Calculated properties

compound & space group & case & method & remark & result \\
\hline
CsLuW2O8 & P2/c & electrons & HSE06 with spin–orbit coupling & The electrons are so heavy that they may hop rather than move in bands, which the calculation assumes & thermoelectric power (TEP) at 600 K with doping of 1e+18 per cubic centimetre -752 uV/K; thermoelectric power (TEP) at 600 K with doping of 1e+19 per cubic centimetre -553 uV/K; thermoelectric power (TEP) at 600 K with doping of 1e+20 per cubic centimetre -354 uV/K; thermoelectric power (TEP) at 600 K with doping of 1e+21 per cubic centimetre -152 uV/K \\
Cu$_{2}$HgO$_{4}$ & I4$_{1}$/amd, #141 & - & DFT (r2SCAN) & - & volume per atom 12 Å^3/atom \\
Ge5Te4S & Imm2 & holes & HSE06 with spin–orbit coupling & - & maximum PF/τ at 300 K with a Seebeck coefficient of at least 100 μV/K in magnitude 6.8 ×10¹⁰ W/(m K² s); maximum PF/τ at 600 K with a Seebeck coefficient of at least 100 μV/K in magnitude 45 ×10¹⁰ W/(m K² s) \\
Sc5SeS4 & R-3m & - & DFT (r2SCAN) & - & ħω_ph at 50% of cumulative ρ(77 K) 14 meV \\